First-principles data

1. Ca1 Cu2 Si1 [P63/mmc, hexagonal], Ag dopant on a Cu site (Ag_Cu), 1/16 substitution: r²SCAN+D3(BJ) substitution energy 0.54 eV
2. MnPd2Ga, (100) film, about 8 Å thick ({110} on the underlying tetragonal axes), with Cd for the outermost Ga: DFT (r2SCAN) work function 4.19 eV
3. Sc1 Te4 [P4/mcc, tetragonal], (101) slab, film thickness 9.7 Å: r²SCAN+SOC electron affinity 4.79 eV
4. As1 Cs2 P1 S6 [Imm2, orthorhombic]: MS1 formation energy -0.70 eV/atom
5. P1 Pt1 S1 [P213, cubic]: DFT (PBEsol) density of states within about 0.4 eV of the Fermi level 0.475 states/eV per atom
6. Cl2 Cs2 F4 Pt1 [I4/mmm, tetragonal]: hybrid DFT (HSE06) theoretical band gap 3.80 eV
7. Y4Rh [I-42d]: WC (remark: doubtful: a missing or small moment may come from starting with too little spin, or none) largest spin moment on one atom 0.003 μB
8. Ag5 Ge2 O6 [P-31m, trigonal]: r²SCAN+D3(BJ)-ATM density of states within about 0.4 eV of the Fermi level 0.133 states/eV per atom
9. Ag1 Sb3 [R-3m, rhombohedral], (10-10) slab, film thickness 12.1 Å: DFT (r2SCAN) work function 4.28 eV
10. perovskite SrHfS3 [Pnma], K substituting for Sr, 1 in 8: MACE-MPA-0 (machine-learned potential) substitution energy 2.57 eV
11. Co1 Cu3 [P-6m2, hexagonal], (11-20) slab, film thickness 3.7 Å: DFT (PBEsol) spin polarisation near the Fermi level -52.72 %, largest spin moment on one atom 1.897 μB
12. InGa2TeSe2 [P1], Br substituting for Se (site 4 of 4), 1 in 12: HSE06+D3(BJ) substitution energy 1.17 eV
13. Cu3 Ga8 Pd2 [Cmmm, orthorhombic], Si dopant on a Ga site (Si_Ga) (next to 4 Cu, 4 Ga and 2 Pd), 1/16 substitution: DFT (r2SCAN) change in volume per atom -0.542 %
14. Ba3 O4 Pb1 [P4mm, tetragonal]: B3PW91 theoretical band gap 3.53 eV
15. LiY3 [P63/mmc]: HSE03 theoretical band gap 0.00 eV
16. Cu8Sn [I4/mmm]: HISS (remark: doubtful) density of states within about 0.2 eV of the Fermi level 0.184 states/eV per atom